Computed values

At the r²SCAN+rVV10 level, AlCd₂CuTe₄ (No. 82) shows a D_calc of 5.61 g cm⁻³, an energy above the convex hull of competing phases of 3 meV per atom and an atomisation energy per atom of 3.02 eV atom⁻¹.